Q: What does DFT-LDA give for tetragonal AgAu [P4/mmm] (1 + 1 superlattice)?
A: The calculated energy band gap is 0.00 eV.